Simulation summary

We ran MACE-MPA-0 (machine-learned potential) on Pt3Si2 (space group R-3m) (remark: without LO-TO splitting) and found that its highest Γ-point phonon frequency is 460 1/cm. We ran PET-OMAD-S (machine-learned potential) on Li2HF (space group C2/m) and found that its incompressibility is 51 GPa. When RuPtO4 (space group Cmmm) is calculated with DFT (PBEsol), the cell volume per atom is 11 Å^3/atom. We ran PET-MAD-S 1.6 (machine-learned potential) on RbLi2SbBr6 (space group R-3) and found that its elastic modulus C44 is 4.56 GPa, its Poisson's ratio νH in the Hill approximation is 0.291, its polycrystalline P-wave velocity is 2.569 km s⁻¹, its transverse elastic wave velocity in the polycrystal is 1.394 km s⁻¹ and its Debye temperature (elastic) is 142.4 K.